With r2SCAN ΔSCF on r2SCAN+rVV10 geometries, we obtain for an N atom (in a molecule with no bond to the surface; bonded to 2 H and C; accepting an H bond from O) of intact adsorbed (3-aminopropyl)triethoxysilane on hydroxylated α-Al2O3(0001) (15.3 bridging OH/nm²) (at a coverage of 0.73/nm²) (remark: not checked against measurements) a core-level N 1s binding-energy shift (relative to N bonded to 2 H and C in gaseous APTES) of -0.70 eV, an initial-state part of the N 1s shift (relative to N bonded to 2 H and C in gaseous APTES) of 0.37 eV and a final-state (screening) part of the N 1s shift (relative to N bonded to 2 H and C in gaseous APTES) of -1.07 eV.
With HSE06 ΔSCF on r2SCAN+rVV10 geometries, we obtain for an N atom (in C5H12CuNO; bonded to 3 C and Cu) of the adsorbed product of the step Si-H* + Cu(dmap)2 → Si-Cu(dmap)* + Hdmap (dmap = 1-dimethylamino-2-propoxo) on 2×1-reconstructed Si(100) slab with both atoms of every dimer singly H-terminated (at a coverage of 0.85/nm²) (remark: not checked against measurements; the product may have lower forms) a core-level N 1s binding-energy shift (relative to N bonded to 3 H in gaseous NH3) of -0.85 eV.